Computed values

a mean-field microkinetic model on rev-vdW-DF2 (worse than guessing on published processes) run on thermal ALD of PtSi on Si-terminated PtSi(011) (axes b < a < c) from Pt(PF3)4, then SiH3Cl, doses: 10 Pa for 2 s then 100 Pa for 10 s, with 5 s purges (remark: this model missed its lab check; growth from the precursor alone may be false; some by-products' volatility is assumed; saturation is unsure, as dense layers rebuild the surface; no growth of PtSi; that may be false, as this functional puts deposition too far uphill; not yet steady) finished: net Pt growth per cycle (200 °C) = 0.095 atoms/nm², net Si growth per cycle (200 °C) = 0.095 atoms/nm²